First-principles data

* hydroxylated α-Al2O3(1-102), with 4.1 terminal OH and 4.1 bridging OH per nm², loss peak (mostly the bend of OH bonded to three Al) in the infrared difference spectrum (after less before, reacting groups only, field normal to the surface, 20 cm-1 line width) of the step O-H* + HfCl4 → O-HfCl3* + HCl, 1.2 nm² cell: r²SCAN+rVV10 (remark: such values missed their lab check in r2SCAN+rVV10; the product may have lower forms) harmonic vibrational wavenumber ν̃ 1109 cm^-1
* quartz (O2Si) in P3221, Cu_{i}–Ga_{Si} complex, charge +1, spin 1/2, about C1 symmetry, nucleus: O with 2 Si at 1.63 to 1.64 Å, 2.67 Å from the atom with the most spin: HSE oxygen-17 hyperfine interaction tensor eigenvalue closest to zero -6.97 MHz, oxygen-17 hyperfine interaction tensor eigenvalue with the middle absolute value -7.11 MHz, oxygen-17 hyperfine interaction tensor eigenvalue farthest from zero -13.9 MHz, core-polarization contribution to the ¹⁷O isotropic hyperfine coupling constant 1.43 MHz
* ordered In0.25Al0.75P in P-43m, Cd_{Al} defect, an ordered alloy: r²SCAN Q_Bader(Cd), q = -1 0.61 e
* methylated silica glass (SiCOH) with three Si atoms per methyl group (simulation cell Si30C10O55H30), reaction Si-CH3 + H2S → Si-SH + CH4 of one molecule with one Si-CH3 bond, at one 1.84 Å bond picked for a low transition state, with the attacked Si bonded to 3 O and 1 C, and the leaving C to 3 H and 1 Si at angles of 109°, 111° and 112° to the bond: PBE0-D3(BJ) on r²SCAN+rVV10 geometries (remark: not checked against measurements; the glass is a bond-switching model) pre-reactive complex energy relative to the separated reactants (free molecule and empty glass) -0.48 eV